Computed values

formula	system	functional	Ga-As bond distance (bond to the leaving group) [angstrom]	abs(ν_imag) [cm^-1]
second transition state (TS2) in the mechanism by which HF cleaves the Ga–As bond of Ga(OH)₂(H₂O)-AsH₂ (a cluster representing GaAs) in water	4 further explicit waters, etchant at 1 mol/L, a path on which the metal first binds the new group; at this point: H transfer	B3LYP-D4/C-PCM	2.435	930